Task: estimate the HSE06 + spin-orbit coupling result for CdSe/MgSe on Zn0.125Cd0.875Se(001).
Answer: conduction band offset (MgSe relative to CdSe) 1.28 eV, valence band offset (CdSe relative to MgSe) 0.763 eV, calculated Eg(CdSe) 1.37 eV and calculated Eg(MgSe) 3.42 eV

Q: What does HSE06 + spin-orbit coupling give for the InxAl1−xAs (x = 0.6875)/InxGa1−xSb (x = 0.5) heterojunction, coherently strained to (110)-oriented GaSb?
A: The conduction band offset (In0.5Ga0.5Sb relative to In0.6875Al0.3125As) is 0.645 eV, the valence band offset (In0.6875Al0.3125As relative to In0.5Ga0.5Sb) is -0.833 eV, the calculated Eg(In0.6875Al0.3125As) is 0.580 eV and the calculated Eg(In0.5Ga0.5Sb) is 0.392 eV.